Calculated properties

formula & system & method & remark & ΔE_VBM (doped minus undoped, host cores aligned) [eV] & VBM spectral weight [%] & Be character of the VBM [%] & doping-induced conduction band edge shift (aligned at the host cores) [eV] & spectral weight retained by the conduction band edge [%] & beryllium character of the conduction band edge [%] \\
\hline
GaN (hexagonal, P63mc) with 6.25% Be occupancy on the Ga site (2.7×10²¹ cm⁻³) & periodic array of neutral dopants, at the undoped r2SCAN lattice, no spin-orbit coupling & r2SCAN & not checked against measurements & 0.144 & 92 & 0.9 & 0.175 & 99 & 0.8 \\